Simulation summary

Task: estimate the HSE06 ΔSCF on r2SCAN+rVV10 geometries result for a surface Zn atom (bonded to 3 O, and to F of the adsorbate; 1.6 Å below the adsorbate-free surface's top heavy atom) beside intact adsorbed WF6 on bare a-InGaZnO4 (0.86 nm⁻² coverage) (remark: its lab check passed, but had no case like this; one small patch, and a learned potential made the glass; partly dissociated, with a bond stretched by over 18%; its calibration, in a metal, may not carry over; a bond of the surface opens).
Answer: BE(Zn 2p3/2) relative to E_vac of the surface prior to adsorption (single-line experimental calibration) 1027.80 eV

Q: What does r2SCAN ΔSCF on r2SCAN+rVV10 geometries give for a surface Zn atom (bonded to 3 O, and to Cl of the adsorbate; 1.4 Å below the adsorbate-free surface's top heavy atom) beside the adsorbed product of the step O-H* + AlCl3 → O-AlCl2* + HCl on hydroxylated wurtzite ZnO(0001), with 5.6 bridging OH per nm² (coverage 0.92 per nm²) (remark: its lab check passed, but had no case like this; the slab has an unscreened polarization field; the slab's own field lowers the top's lines by roughly 0.2 eV against the substrate's; its calibration, in a metal, may not carry over; the product may have lower forms)?
A: The BE(Zn 2p3/2) relative to E_vac of the surface prior to adsorption (single-line experimental calibration) is 1024.51 eV.